Simulation summary

Task: estimate the PET-OMat-S (machine-learned potential) result for Ag2InSnSb2 [R3m] (-2.25% uniaxial strain along [0001]) (remark: without LO-TO splitting).
Answer: highest phonon wavenumber at q = 0 (without LO–TO splitting) 125 cm-1

Task: estimate the HSE06 result for CuSiAsTe [R3m, No. 160].
Answer: calculated bandgap 0.00 eV

Task: estimate the HSE06 result for Ga2Te2Se [I41md].
Answer: E_form -0.48 eV atom⁻¹

Task: estimate the HSE06 result for Sr2MgCu [P4mm, No. 99].
Answer: near-Fermi-level density of states (DOS, window half-width ≈ 0.2 eV) 0.340 states/eV per atom, average electron speed at the Fermi level 5.759 10⁵ m/s, GH 12.91 GPa, E_Hill 32.39 GPa, C11 40.50 GPa and C12 9.67 GPa